MgPtCuAu in Pmmm; r²SCAN; mean imaginary part of the interband dielectric function from 800 to 2500 nm: 40